| compound | space group | system | experiment | functional | formation energy [eV atom⁻¹] |
|---|---|---|---|---|---|
| cobalt blue (Al2CoO4) | - | - | formation enthalpy -1948.9 kJ/mol (298 K) | r2SCANh | -2.8 |
| MgNa2O4Si | Pc | - | - | r2SCAN | -2.7 |
| Nb3In | Pm-3n | - | - | r2SCAN | -0.1 |
| C2Ti3 | P-3m1 | - | - | r2SCAN | -0.8 |
| Ba7Bi4O | C2/m | - | - | r2SCAN+rVV10 | -1.4 |
| Ba7Mo4N16Sr5 | P2_1 | - | - | r2SCAN | -1.1 |
| Lu31O64Pr | Cm | - | - | r2SCAN | -3.2 |
| Ag2Al3Ca | P6/mmm | - | - | r2SCAN | -0.3 |
| Ca14HgZnO16 | P4/mmm | - | - | HSE06 | -2.7 |
| AlCu8Si2 | P-3m1 | - | - | r2SCAN | -0.1 |
| BiDyTe | P4/nmm | - | - | r2SCAN+rVV10 | -1.2 |
| Pd5Sr | P6/mmm | - | - | r2SCAN+rVV10 | -0.4 |
| BeHg3Mg8Se12 | P1 | - | - | HSEsol | -1.1 |
| Ag3AsS4 | Pmn2_1 | - | - | r2SCANh | -0.2 |
| CoAlSi | F-43m | - | - | r2SCAN | -0.3 |
| CsCuS3Te | P2_13 | - | - | r2SCAN+rVV10 | -0.6 |
| Ag17Cu23 | P1 | - | - | r2SCAN | 0.1 |
| La4Ru | C2/m | - | - | r2SCAN | -0.2 |
| LuO32Ti15 | P-4m2 | - | - | r2SCANh | -3.3 |
| LaSnO | P4/nmm | - | - | r2SCAN+rVV10 | -2.4 |
| Al3GaP4 | P-43m | - | - | HSE06 | -0.7 |
| Cd32Te32Cl | P-43m | no spin | - | r2SCAN+rVV10 | -0.5 |
| Ta5W3 | Pmmm | no spin | - | r2SCAN | -0.1 |
| CGaTa3 | Cmcm | - | - | revTPSS | -0.6 |
| Hf3AlN | Cmcm | - | - | r2SCAN | -1.1 |
| Cu8Hg3Se8Si4Te8W | C2 | - | - | r2SCAN+rVV10 | -0.1 |
| sulvanite-type Cu3Se4Ta | - | - | - | r2SCANh | -0.7 |
| SrNi3B | P6/mmm | - | - | r2SCAN | -0.1 |
| AgHgO2 | P-1 | - | - | r2SCAN | -0.3 |
| CuGaHg2Te4 | Pmn2_1 | - | - | r2SCAN+rVV10 | -0.2 |
| N4Sc2Zr3 | P-3m1 | - | - | r2SCAN+rVV10 | -1.9 |
| Cu5Sc | F-43m | - | - | r2SCAN | -0.2 |